Calculations on Rh3TiHf2 (P-3m1) with r2SCAN yield a unscreened plasma energy of free electrons of 6.01 eV, a least unscreened plasma energy over polarisations of 5.93 eV, a lowest plasmon of 12.12 eV, a plasmonic quality −ε1/ε2 at 633 nm of 0.18, a sunlight absorbed by an opaque piece of 41 % and a daylight through a 10 nm film of 48 %.
With r2SCAN+rVV10, we obtain for MgZrSb2 (P-3m1) a unscreened plasma energy of free electrons of 3.34 eV, a least unscreened plasma energy over polarisations of 2.39 eV, a lowest plasmon of 15.62 eV, a sunlight absorbed by an opaque piece of 52 %, a daylight through a 10 nm film of 41 % and a width of hyperbolic range of 0.00 eV.